Calculated properties

1. ytterbium bromide YbBr3 in R-3: DFT (PBEsol) f-electron excitation energy to the unoccupied bands in the Hubbard-I approximation 7.8 eV
2. ClEuO4W in C2/m: DFT (PBEsol) f-electron excitation energy to the unoccupied bands in the Hubbard-I approximation 8.5 eV
3. YbAsO4 in Cmcm: DFT (PBEsol) f-electron excitation energy to the unoccupied bands in the Hubbard-I approximation 7.9 eV
4. protactinium cobalt silicide PaCo2Si2 in I4/mmm: DFT (PBEsol) f-electron excitation energy to the unoccupied bands in the Hubbard-I approximation 0.8 eV
5. lithium neodymium sulfide LiNdS2 in Pm: DFT (PBEsol) f-electron excitation energy to the unoccupied bands in the Hubbard-I approximation 5.9 eV
6. BrEuO3Ti in C2/m: DFT (PBEsol) f-electron excitation energy to the unoccupied bands in the Hubbard-I approximation 8.4 eV
7. samarium rhenium carbide Sm3ReC in Pmmm: DFT (PBEsol) f-electron excitation energy to the unoccupied bands in the Hubbard-I approximation 5.1 eV
8. tetragonal EuO4V in I4_1/amd: DFT (PBEsol) f-electron excitation energy to the unoccupied bands in the Hubbard-I approximation 7.8 eV
9. EuMg2As2 in P-3m1: DFT (PBEsol) f-electron excitation energy to the unoccupied bands in the Hubbard-I approximation 1.5 eV
10. KEuO2 in R-3m: DFT (PBEsol) f-electron excitation energy to the unoccupied bands in the Hubbard-I approximation 7.5 eV
11. europium palladium arsenide EuPdAs in P6_3/mmc: DFT (PBEsol) f-electron excitation energy to the unoccupied bands in the Hubbard-I approximation 0.3 eV
12. Sm2AgIn3 in P3m1: DFT (PBEsol) f-electron excitation energy to the unoccupied bands in the Hubbard-I approximation 5.8 eV
13. sodium europium scandium oxide Na2EuScO4 in R-3m: DFT (PBEsol) f-electron excitation energy to the unoccupied bands in the Hubbard-I approximation 6.9 eV
14. YbGa2 in P63/mmc: DFT (PBEsol) f-electron excitation energy to the unoccupied bands in the Hubbard-I approximation 0.3 eV
15. Eu2Se4Si in P2_1: DFT (PBEsol) f-electron excitation energy to the unoccupied bands in the Hubbard-I approximation 2.2 eV
16. Eu-Rh-Pd compound Eu2RhPd in Amm2: DFT (PBEsol) f-electron excitation energy to the unoccupied bands in the Hubbard-I approximation 6.5 eV